Simulation summary

When the gas-phase ligand exchange Si(CH2CH3)(CH3)3 + Zn(C2H5)2 → Si(CH2CH3)2(CH3)2 + Zn(C2H5)(CH3) is calculated with ωB97M-V//ωB97X-D3(BJ) (remark: not checked against measurements), the ΔH_rxn at 298 K is -10.9 kJ/mol, the Gibbs free energy of reaction at 100 °C and 1 bar is -10.4 kJ/mol, the Gibbs free energy of reaction at 200 °C and 1 bar is -10.2 kJ/mol, the Gibbs free energy of reaction at 300 °C and 1 bar is -10.0 kJ/mol and the Gibbs free energy of reaction at 400 °C and 1 bar is -9.7 kJ/mol.

When the formation of MoH(CH2CHCHCH2)2(SiH3) from Mo(CH2CHCHCH2)2 and SiH4 by gas-phase oxidative addition is calculated with PBE0-D3(BJ)//ωB97X-D3(BJ) (remark: the same calculation in ωB97M-V missed its lab check on transition metals' reaction enthalpies; the bond is only partly broken in the product), the ΔH_rxn at 298 K is -151.2 kJ/mol.

We ran PW6B95-D3(BJ)//ωB97X-D3(BJ) on the gas-phase protolysis BBrI2 + HI → BI3 + HBr and found that its ΔH_rxn at 298 K is 13.2 kJ/mol.

When the gas-phase ligand exchange Pt(acac)2 + SiH2Cl2 → PtH(acac) + SiHCl2OC(CH3)(CHC(CH3)(O)) (acac: acetylacetonate) is calculated with r²SCAN-D4//ωB97X-D3(BJ) (remark: not checked against measurements), the ΔH_rxn at 298 K is 107.0 kJ/mol.